[rev-vdW-DF2//r2SCAN+rVV10] adsorbed Cr(CO)6 on clean anatase-TiO2(101), associative (non-dissociative) adsorption at 0.86 nm⁻² (remark: not checked against measurements): binding energy to the surface (negative if bound) = -0.60 eV
[rev-vdW-DF2] decomposition of an adsorbed C6 chain to adsorbed CCCC and adsorbed C2 on NiAl(110) with mixed Al/Ni termination, chain-C6: a chain of bare carbon atoms (remark: this method missed its lab check): activation barrier relative to the adsorbed reactant = 1.16 eV
[DFT (r2SCAN)] low-density non-crystalline InGaZnO4 (mass density 5.24 g/cm³), In atom (neighbours O at 2.15, 2.23, 2.25, 2.30 and 2.47 Å; H at 1.75 Å; nearest metal Zn at 2.96 Å; 1.75 Å from the defect) at interstitial H (charge -1; as H on metal; nearest metals In at 1.7 Å, Ga at 2.7 Å, Zn at 3.0 Å, Zn at 3.3 Å and Ga at 3.5 Å) (remark: not checked against measurements; a learned potential made the glass; usually not the lowest form at this charge; without the cell's charged background, about 0.2 eV higher per unit of positive charge; with the core hole its sign may differ): initial-state indium 1s core-electron binding energy minus its mean value in the film without defects = 0.04 eV, In 1s binding energy shift in the initial-state approximation, relative to the same atom without the defect = -0.52 eV
[DFT (PBEsol)] TiO2 in the rutile structure with Sc on 2 of the Ti sites and 1 O site left vacant in 8 formula units, pseudomorphic (110) film on SnO2, lowest-energy arrangement identified, monoclinic Cm (remark: not checked against measurements; for one orientation of the dopants): lowest optical phonon frequency ω(Γ) for the 23-atom cell with no LO-TO correction = 88 cm^-1, highest long-wavelength optical phonon frequency (23-atom cell, no longitudinal-transverse splitting) = 788 cm^-1